Simulation summary

* BeZn3O4 (space group Pmn2_1), silver replacing zinc (site 1 of 2), 1/12 substitution: GGA-PBEsol substitution energy 3.8 eV